Calculated properties

1. ordered In₀.₅Al₀.₅P₀.₅As₀.₅ (Pmm2), neutral As antisite on the In site (AsIn) (next to 2 As and 2 P), vs. pure elements, 32 atoms/cell: HSE06 (remark: doubtful: it includes the strain energy of another functional's geometry) formation energy E_f 2.25 eV
2. AgCuAl₃ (P-3m1), Pd-on-Ag substitution (PdAg), 1 out of 8: PET-OMat-S (machine-learned potential) energy of substitution -2.22 eV
3. Lu2Cu2In (P4/mbm), (100) surface, 10.9 Å film: r2SCAN+D3(BJ)-ATM density of electronic states g(E) within roughly 0.2 eV on either side of the Fermi level 0.719 states/eV per atom
4. L12 UAl₃: PBEsol (remark: not the ground state) unit-cell parameter a 4.218 Å, calculated density 7.057 g/cm3, nearest-neighbor distance averaged over all atoms 2.983 Å, shortest interatomic distance d_min 2.983 Å [lab value: a = 4.287 Å (cubic), density 6.8 g/cm³ (AuCu3 type, X-ray density)]
5. Sn₂Ge₂Si₉C (Cm): PET-OMat-S (machine-learned potential) compression modulus 76 GPa
6. In₂PbCl₂Br₂ (P-1): HSE06 calculated width of the largest electronic gap close to E_F 2.476 eV, calculated HOMO-LUMO gap 2.476 eV
7. Y₃Sc₂ (R-3m): PET-OMat-S (machine-learned potential) (remark: without LO-TO splitting) highest Γ-point phonon frequency 163 1/cm
8. Sr₃Mg₃Ga₈ (C2/m), neutral Mg antisite on the Sr site (MgSr) (site 1 of 2), 28-atom simulation cell: MS-B86bl density of electronic states g(E) within roughly 0.4 eV on either side of the Fermi level 0.325 states/eV per atom
9. TaRh₂ (Cmcm): r2SCAN+SOC density of electronic states g(E) within roughly 0.2 eV on either side of the Fermi level 0.623 states/eV per atom
10. Y₉Al₃SO₂ (P-3m1): vdW-DF2 formation enthalpy -1.24 eV/atom
11. Pt₇Au₂ (P-31m): PBEsol elastic modulus C33 365.8 GPa, elastic modulus C44 45.66 GPa, polycrystalline Poisson's ratio ν (Hill average) 0.392, longitudinal sound speed in the polycrystalline material 4.029 km/s, v_t (polycrystal) 1.696 km/s, Debye temperature from elastic constants 229.4 K
12. MgCu₂Se₂ (R-3m), (11-20) face, 15.7-Å-thick slab: optB86b-vdW electron affinity 4.64 eV
13. TiO (P-62m), Ge substituting for Ti (6-fold site), 1 in 18: r2SCAN+SOC density of electronic states g(E) within roughly 0.4 eV on either side of the Fermi level 0.176 states/eV per atom
14. BaBi2O6 (P-31m), (10-11) surface, 7.4 Å film: r2SCAN+rVV10 γ_surf 0.80 J m⁻²
15. Sc2ZrAl5 (I4/mmm), neutral Zr-on-Sc antisite, 32-atom cell, from the pure elements: r2SCAN formation energy E_f -0.06 eV
16. Rb₂PoCl₆ (I4/m): BEEF-vdW (remark: doubtful) hole eff. mass (directional harmonic avg.) 3.087 m0
17. Ca₃Ni₄Cu₄ (I-42m), Fe-on-Cu substitution (FeCu), 1 out of 12: r2SCAN density of electronic states g(E) within roughly 0.4 eV on either side of the Fermi level 0.501 states/eV per atom, spin polarisation of the electronic states near the Fermi level -21.87 %, net μ_spin per cell 4.298 μ_B, maximum spin magnetic moment on a single atom 3.142 μ_B
18. HfSnS₂Te₂ (P2/m), freestanding sheet, 1-layer: rev-vdW-DF2 formation enthalpy -0.63 eV/atom
19. Rb₂CaZn₂S₄ (C2/m): r2SCAN+D4 mean electronic dielectric constant ε_∞ 4.108, direction-averaged n(0) 2.027
20. Mg₂IrSi₂ (P4/mbm), neutral Ir vacancy (VIr), 40-atom simulation cell: LDA density of electronic states g(E) within roughly 0.4 eV on either side of the Fermi level 0.212 states/eV per atom
21. 1T-TaS₂ (P-3m1), freestanding sheet, 3 layers thick: rev-vdW-DF2 density of electronic states g(E) within roughly 0.2 eV on either side of the Fermi level 0.517 states/eV per atom
22. PtNiCu₆ (C2/m): WC density of electronic states g(E) within roughly 0.2 eV on either side of the Fermi level 0.417 states/eV per atom
23. ordered Mg₀.₂₅Zn₀.₇₅O, (100)-oriented film, around 11 angstroms thick, outermost zinc swapped out for tin: PBEsol electron affinity 3.21 eV
24. Sc₃SiSe (P2₁/m), (100) face, 14.9-Å-thick slab: r2SCAN γ_surf 0.87 J m⁻²
25. Mn₂IrCo₃Ga₂ (P-4m2): PBEsol+DMFT long-time d-shell moment in the paramagnet (maximum over sites) 3.400 μ_B, largest equal-time local magnetic moment of any d shell 3.593 μ_B
26. Ta2CrS6 (C2/m), sheet, 1 layer: HSE06+D3(BJ) E_vac − E_F 5.27 eV
27. CuGa₂PSeS (C222₁): HSE06 compression modulus 77 GPa
28. BaMgS₂ (Pnma): HSE06 calculated minimum direct band gap 3.381 eV
29. Hf3FePt12 (P4/mmm): PBEsol density of electronic states g(E) within roughly 0.4 eV on either side of the Fermi level 0.503 states/eV per atom, spin polarisation of the electronic states near the Fermi level -29.20 %, maximum spin magnetic moment on a single atom 3.472 μ_B
30. Zr₆IrSb₂ (P-62m): PET-OMat-S (machine-learned potential) Hill-averaged shear modulus G_H 50.94 GPa, Young's modulus E in the Hill approximation 132.6 GPa, elastic modulus C11 177.6 GPa, elastic modulus C12 86.33 GPa, elastic modulus C13 79.81 GPa, elastic modulus C33 158.4 GPa
31. U₃Si (I4/mcm): r2SCAN density of electronic states g(E) within roughly 0.2 eV on either side of the Fermi level 1.861 states/eV per atom
32. I (P2/c), neutral H interstitial (Hᵢ), vs. pure elements, 32 atoms/cell: HSE06+D3(BJ) (remark: doubtful: it includes the strain energy of another functional's geometry) formation energy E_f 0.76 eV